compound & case & method & ⁶⁹Ga quadrupolar coupling constant C_Q [MHz] & Voronoi spin population of the atom [electrons] \\
\hline
wurtzite GaN & Mn_Ga defect, charge +2, spin 1, about C3v symmetry, nucleus: Ga with 4 N at 1.94 to 1.95 Å, 5.51 Å from the atom with the most spin, mean of 3 alike & PBEsol on HSE06 geometries & -2.43 & 0.000 \\